compound; theory; remark; result
In₀.₄₃₇₅Ga₀.₅₆₂₅As₀.₇₅Sb₀.₂₅/In₀.₃₇₅Al₀.₀₆₂₅Ga₀.₅₆₂₅As₀.₅₆₂₅Sb₀.₄₃₇₅ heterojunction (substrate: InP(001)); HSE06+SOC; -; "electron barrier from the first layer into the second 0.213 eV; hole barrier from the first layer into the second -0.125 eV; calculated first layer's gap 0.437 eV; calculated second layer's gap 0.525 eV"
PdSb₂(100) (Pa-3) grown on ScNiBi(100) (F-43m); r2SCAN+rVV10; this method failed a lab check: work of separation; work of separation 1.64 J/m²
CaMg₂Sb₂(10-11) (P-3m1) grown on MgO(100) (Fm-3m); r2SCAN+rVV10; -; "work of separation 0.49 J/m²; shortest distance across 2.02 Å; interface dipole 0.44 eV"
SrRuO₃(010) (Pnma) on FeP₂(101) (Pnnm); r2SCAN+rVV10 with HSE06 band edges; this method failed a lab check: a barrier's change between two metals on one substrate; "electron barrier 0.53 eV; hole barrier 1.08 eV"
CrSi/InGaP₂(001) Schottky junction; r²SCAN; -; interface energy 1.53 J/m²
ThSe(100) (Fm-3m) grown on Ru(10-10) (P6₃/mmc); r2SCAN+rVV10; -; "work of separation 3.52 J/m²; shortest distance across 2.57 Å; contact potential -2.11 eV"
β-AlGaO₃/β-In₀.₂₅Al₀.₇₅GaO₃ heterojunction (substrate: β-AlGaO₃(001)); a dielectric-dependent hybrid+SOC; -; "electron barrier from the first layer into the second -0.576 eV; calculated first layer's gap 6.349 eV; calculated second layer's gap 5.632 eV"
FePt(001) (P4/mmm) grown on GeTe(100) (Fm-3m); r2SCAN+rVV10; this method failed a lab check: work of separation; work of separation 2.34 J/m²